r2SCAN predicts that CrAlGd3S7 in #1 has a dE_g/dP of -12.5 meV/GPa, a theoretical dE_g/d ln V of 0.80 eV, a theoretical V(∂Eg^dir/∂V) of 0.47 eV, a volume dependence of the magnetic moment, ∂ln m/∂ln V of 0.05 and a bulk modulus B of 64.4 GPa. r2SCAN predicts that Pt3Ni in #12 has a main component Vzz of the EFG tensor at Ni of 2.77 ×10²¹ V/m², a quadrupole asymmetry parameter for nickel of 0.06, a magnitude of e²qQ/h at the Ni site of 10.9 MHz and a highest NQR transition frequency for Ni of 5.44 MHz.